DFT results

HSE (25% exact exchange in Si, 33% in Ge) defect energies with mass action predicts that Ge, doped with 10^20.5 cm⁻³ Ga, grown at 900 °C has a base-10 logarithm of the hole concentration per cm³ of 20.50.